BiBaLi (P-6m2, no. 187) | GGA-PBE | computed band gap E_g: 0.39 eV
HfZrO4 (I41/a), (110) surface, 7.1 Å film | HSE06@PBE | ionization energy: 7.01 eV
ZnS (Cm, no. 8) | HSE06@PBE | computed largest gap near E_F: 3.182 eV | computed ε(lowest unoccupied) − ε(highest occupied): 3.182 eV [expt.: ZnS (cubic, F-43m): band gap 3.68 eV (298 K)]
Cs2Rb (Fmmm), (010) surface, 15.1 Å film | GGA-PBEsol | computed band gap E_g: 0.00 eV
Ni2CoFe5(010) surface (Cmm2, no. 35), film 7.7 angstroms in thickness | GGA-PBEsol | average nearest-neighbour interatomic distance: 2.391 Å | slab thickness d between the centres of the outermost atoms: 5.877 Å | closest atom–atom distance: 2.329 Å
ordered Zr0.75Ti0.25N (Pm-3m, no. 221), neutral N-site vacancy (next to 2 Ti and 4 Zr), cell size N_atoms = 32 | r²SCAN | near-Fermi-level density of states (DOS, window half-width ≈ 0.4 eV): 0.395 states/eV per atom
ZnPd2 (Pnma, no. 62), neutral Pd on the Zn site, Pd-rich environment, 24 atoms per supercell | GGA-PBE | formation enthalpy: 0.24 eV
RuSrO3 (Cmcm, no. 63), neutral Ru-site vacancy, relative to the pure elements, supercell of 30 atoms | GGA-PBE | formation enthalpy: 2.46 eV
rock-salt ScSe(001) surface (Fm-3m, no. 225), film 5.4 angstroms in thickness | r²SCAN | near-Fermi-level density of states (DOS, window half-width ≈ 0.2 eV): 0.478 states/eV per atom
KNaBiNbO6 (F-43m) | GGA-PBEsol (remark: doubtful: the cell and its end members may not have kept one structure) | enthalpy of mixing ΔH_mix from the Fm-3m end members K2BiNbO6 and Na2BiNbO6: 1.486 meV/atom
Li2RhPtGa4 (R-3m), (10-10) surface, 6.3 Å film | AM05 (remark: doubtful: it includes the strain energy of another functional's geometry) | surface energy γ: 1.33 J m-2
Lu2Si2O7 (C2/m), neutral Si vacancy, 33-atom cell | GGA-PBE | total spin magnetic moment of the cell: 2 μ_B | largest local spin magnetic moment μ_spin: 0.658 μ_B
wurtzite AlAs(11-20) surface (P63mc, no. 186), film 4.0 angstroms in thickness | MS2 | ionization energy: 5.93 eV [expt.: AlAs (F-43m): ionisation energy 6 eV]
Zn3MgSSeTe2 (Pm, no. 6) | PET-OMat-S (machine-learned potential) | shear modulus (VRH average): 21.66 GPa | Young's modulus E in the Hill approximation: 56.35 GPa | highest phonon frequency at q = 0 for the cell used in the calculation: 326.6 1/cm | enthalpy of mixing ΔH_mix from the Pm end members Mg4SSeTe2 and Zn4SSeTe2: 17.02 meV/atom | Poisson's ratio (Voigt–Reuss–Hill average): 0.301 | polycrystalline longitudinal sound velocity: 4.066 km s⁻¹
ordered Ge1.5Si1.5N4 (P-6, no. 174), Al on the Si site, sublattice concentration 1/6 | GGA-PBEsol | substitution energy: 1.47 eV
ScB2, (11-20) slab, around 11 Å in thickness | GGA-PBE | near-Fermi-level density of states (DOS, window half-width ≈ 0.2 eV): 0.377 states/eV per atom
NbSrKPO6 (F-43m, no. 216), Ta on the Nb site, sublattice concentration 1/4 | MACE-MPA-0 (machine-learned potential) | substitution energy: -0.77 eV
Al2InSc2N5 (C2/m, no. 12) | GGA-PBE | effective mass of electrons: 0.54 m_0
AlV4C3 MAX phase, B on the C site (site 2 of 2), x_B = 5.56% | GGA-PBE | near-Fermi-level density of states (DOS, window half-width ≈ 0.4 eV): 0.418 states/eV per atom
Ba2ZrRuO6 (Fm-3m) | revPBE | volume per atom: 14.3 Å3/atom
GeSi2N4(010) surface (P21/m, no. 11), film 4.4 angstroms in thickness | GGA-PBE | conduction band minimum below the vacuum level: 5.10 eV
pyrite-type IrO2(110) surface, film 8.6 angstroms in thickness | GGA-PBEsol | E_vac − E_F: 5.25 eV
In2TeSe (P1), S substituting for Se (site 3 of 4), 1 in 8 | LDA | computed largest gap near E_F: 0.384 eV | computed ε(lowest unoccupied) − ε(highest occupied): 0.384 eV
Sn2Hf2S3Se5 (Pm, no. 6) | r2SCAN+D3(BJ) | unit-cell parameter a: 6.527 Å | lattice parameter b: 3.724 Å | unit-cell edge length c: 12.26 Å | mass per unit volume: 6.049 g/cc | average nearest-neighbour interatomic distance: 2.593 Å | β angle of the conventional unit cell: 91.09 degrees
CoNiSi4(11-20) surface (R-3m, no. 166), film 5.7 angstroms in thickness | GGA-PBE | E_vac − E_F: 4.86 eV
MoTi(010) surface (Cmmm, no. 65), film 7.0 angstroms in thickness | GGA-PBEsol (remark: doubtful: it includes the strain energy of another functional's geometry) | surface energy γ: 2.43 J m-2
ordered Ge0.5Si0.5P (Cm, no. 8) | r²SCAN | near-Fermi-level density of states (DOS, window half-width ≈ 0.2 eV): 0.182 states/eV per atom | mean magnitude of the group velocity on the Fermi surface: 13.72 10⁵ m/s
SnGeSi8 (R3m), neutral Si vacancy (site 8 of 8), 30-atom cell | GGA-PBE | average outward breathing displacement of the defect's nearest neighbours: -0.264 Å | largest displacement magnitude among host-lattice atoms: 0.273 Å
ZrSiO4(100) surface (I-4m2, no. 119), film 5.6 angstroms in thickness | r²SCAN | ionization energy: 6.12 eV
SiGeN2O(100) surface (P21, no. 4), film 19.1 angstroms in thickness | LDA | surface energy γ: 1.92 J m-2
ordered Sn0.5Ge0.25Si0.25 (P3m1, no. 156) | PET-OMat-S (machine-learned potential) | shear modulus (VRH average): 25.62 GPa | Young's modulus E in the Hill approximation: 65.05 GPa | second-order elastic constant C11: 81.04 GPa | second-order elastic constant C12: 30.19 GPa | second-order elastic constant C13: 25.30 GPa | second-order elastic constant C33: 101.2 GPa
TiGe2O6(001) surface (C2, no. 5), film 5.8 angstroms in thickness | PBEsol+U (remark: doubtful: it includes the strain energy of another functional's geometry) | surface energy γ: 1.27 J m-2